otherwise clean Ge(001)-2×1, reaction CH2* → CH* + H* (decomposition of an adsorbed fragment; the group's H moves to a surface Ge atom that is bonded to its site) bridging neighbouring atoms of two dimers in one row (Ge and Ge), 2.56 nm² cell | HSE06-D3(BJ)//r2SCAN+rVV10 (remark: r2SCAN+rVV10 missed its lab check on barriers; other bonds change too; the surface rearranged as it relaxed) | reverse barrier: 2.16 eV
amorphous HfO2 on amorphous SiO2, Hf atom (bonded to 7 O at 2.01 to 2.37 Å; 4.6 Å from the defect's centre; 0.3 Å into the amorphous HfO2 from the interface) at interstitial H (charge +1; 1.3 Å into the amorphous HfO2 from the interface) in a stack | PBEsol ΔSCF on HSE06 geometries (remark: atoms' shifts narrowly missed their lab check; one small model of the interface; includes a wider rearrangement of the stack; the frozen core made Hf's shifts 21% too large in test molecules) | core-level Hf 4f binding-energy shift (relative to the mean line inside the amorphous HfO2 without the defect): 0.93 eV | initial-state part of the Hf 4f shift (relative to the mean line inside the amorphous HfO2 without the defect): 0.80 eV | final-state (screening) part of the Hf 4f shift (relative to the mean line inside the amorphous HfO2 without the defect): 0.13 eV
glassy Si2N2O, reaction Si-O + H2S → Si-SH + H-O of one molecule with one Si-O bond, minimum encountered when sampling such bonds | r2SCAN on r2SCAN+rVV10 geometries (remark: barely checked against measurements; a learned potential made the glass; probably about 0.2 eV too low, to judge by coupled cluster on molecules; the attacked bond doesn't fully break) | transition-state energy (relative to the free gas and the empty glass): 1.08 eV
boron nitride [#216], Fe replacing B, total magnetization (μB): 5 for q = 0, 4 for q = -1 | r2SCAN (remark: such values missed their lab check) | relaxation energy (charge 0, from the geometry of charge -1): 0.37 eV | Huang Rhys factor (charge 0, from the geometry of charge -1): 2.7 | effective phonon energy (charge 0, along the 0/-1 configuration coordinate): 123 meV | relaxation energy (charge -1, from the geometry of charge 0): 0.37 eV | Huang Rhys factor (charge -1, from the geometry of charge 0): 2.7 | effective phonon energy (charge -1, along the 0/-1 configuration coordinate): 126 meV
the gas-phase protolysis PtF6 + (CH3)3CNH2 → Pt((CH3)3CNH)F5 + HF | transition-state theory with Eckart tunneling on PW6B95-D3(BJ)//ωB97X-D3(BJ) (remark: the same calculation in ωB97M-V missed its lab check on rates; in ωB97M-V at 300 °C it's limited by collisions, so only an upper bound; overstated, as the saddle lies below the reactants; strong spin-orbit coupling is left out) | log10 of the rate constant in cm³ molecule⁻¹ s⁻¹ (100 °C, high-pressure limit): -9.5 | log10 of the rate constant in cm³ molecule⁻¹ s⁻¹ (200 °C, high-pressure limit): -9.5 | log10 of the rate constant in cm³ molecule⁻¹ s⁻¹ (300 °C, high-pressure limit): -9.4 | log10 of the rate constant in cm³ molecule⁻¹ s⁻¹ (400 °C, high-pressure limit): -9.4
zircon (ZrSiO4), vacancy–H complex (Vac_O–H_i), charge -2, spin 1/2, about C1 symmetry, nucleus: Zr with 1 H at 1.87 Å and 6 O at 2.23 to 2.66 Å, with the most spin | DD-PBE0 on HSE06 geometries | net spin on the atom (in its Voronoi cell): 0.406 electrons
the product complex of the gas-phase ligand exchange AlH(C2H5)2 + AlH3 → AlH2(C2H5) + AlH2(C2H5), singlet | ωB97X-D3(BJ) | Al-C distance (bond that the reaction forms): 1.95 Å | Al-C Mayer bond order (bond that the reaction forms): 1.06
parallel (P) GaSe-type AlSe on SnS2, stacked AbC BccB from bottom to top, site letters run upward, cations lowercase and anions uppercase, layers constrained to equal in-plane lattice constants | HSE06-D3(BJ) on r2SCAN+rVV10 geometries (remark: not checked against measurements) | electrostatic potential step (vacuum above minus below): 54.5 mV
F_1 on clean NiAl(110) | transition-state theory on r2SCAN+rVV10 (remark: this method missed its lab check on barriers) | rate per path of hopping in the second easiest direction (25 °C): 5e-05 s⁻¹ | rate per path of hopping in the second easiest direction (100 °C): 0.11 s⁻¹ | rate per path of hopping in the second easiest direction (250 °C): 690 s⁻¹ | rate per path of hopping in the second easiest direction (400 °C): 90000 s⁻¹
ordered Hf0.5Zr0.5O2 [#7], F–Ta complex (F_O–Ta_Hf), polar orthorhombic phase, Hf and Zr in alternate (001) planes, charge -1, spin 1/2, on the O site with 2 Hf and 2 Zr at a mean 2.19 Å, about C1 symmetry, nucleus: Zr with 6 O at 1.99 to 2.29 Å and 1 F at 2.33 Å, 3.88 Å from the atom with the most spin | HSE06 (remark: hardly checked against measurements for such a metal; this charge is never the stable one; the isotropic part lacks core polarization) | axial ⁹¹Zr hyperfine coupling b (A∥ = a + 2b): -0.82 MHz
rhombohedral lanthanum aluminum oxide [#167], Au replacing La | DD-RSH-CAM | distance from the Au atom to its nearest neighbour, O (charge +2): 1.97 Å | displacement of the Au atom from the lattice site (charge +2): 0.80 Å | distance from the Au atom to its nearest neighbour, O (charge +1): 2.01 Å | displacement of the Au atom from the lattice site (charge +1): 0.89 Å | distance from the Au atom to its nearest neighbour, O (charge 0): 2.03 Å | displacement of the Au atom from the lattice site (charge 0): 0.77 Å
amorphous oxide with a metal composition of In:Ga:Zn = 4:1:1, Ga atom (bonded to 4 O; 2.38 Å from the defect) at interstitial H (charge -1; as a hydroxyl; nearest metals Ga at 2.4 Å, In at 2.7 Å, In at 2.7 Å, In at 2.9 Å and In at 3.1 Å) | r2SCAN (remark: not checked against measurements; a learned potential made the glass; metals trap two of the electrons, and in HSE06 such forms are almost never as stable as charge +1; includes a lasting rearrangement of the glass; without the cell's charged background, about 0.2 eV higher per unit of positive charge; with the core hole its sign may differ) | initial-state Ga 1s binding-energy shift (relative to its element's mean in the defect-free film): 0.36 eV | initial-state Ga 1s binding-energy shift (relative to the same atom without the defect): 0.48 eV